Q: What does r²SCAN on r²SCAN+rVV10 geometries give for a surface Hf atom (bonded to 3 O and 3 F, and to P of the adsorbate; 2.7 Å below the adsorbate-free surface's top heavy atom) beside intact adsorbed PH3 on amorphous HfO$_{2}$ with 6.7 F atoms/nm² (coverage = 0.84/nm2) (remark: one small patch, and a learned potential made the glass; the surface is metastable, as it has a lower form; a bond of the surface opens)?
A: The Bader effective charge of hafnium in the ground state is 2.63 e and the Hf Bader charge (core-hole state, incl. hole charge) is 2.76 e.